Simulation summary

formula; system; method; remark; energy barrier relative to the adsorbed reactants [eV]; transition-state energy relative to the separated reactants [eV]; reverse energy barrier from the product state before desorption [eV]; overall barrier height including desorption, max(Ej − Ei) over all states i and later states j [eV]
H-covered Si(111); "reaction GeH3SiH3(g) + H* → GeH3* + SiH4(g) (exchange with a surface group; the molecule's Ge atom gives one of its own H atoms to the leaving group, and takes the surface's) at a surface Si atom, 1.15 nm² cell"; HSE06-D3(BJ)//r2SCAN+rVV10 with a ωB97M-V cluster correction; not checked against measurements; 1.55; 1.24; 1.86; 1.55